First-principles data

We ran DFT (LDA) on a (0001) film of Pt3Au2 (about 12 Å thick ({111} on the underlying cubic axes)) and found that its computed electronic band gap is 0.00 eV. We ran r²SCAN+SOC on the (100) surface of Ti5WZn2 (I4/mmm) (9.0 Å film) and found that its computed electronic band gap is 0.00 eV. We ran MS-B86bl on FrNa₂Bi (Pmmn) and found that its computed electronic band gap is 0.00 eV. We ran HSE12 on Ba₂PoMnO₆ (Fm3̄m) (remark: not the ground state) and found that its computed electronic band gap is 1.33 eV.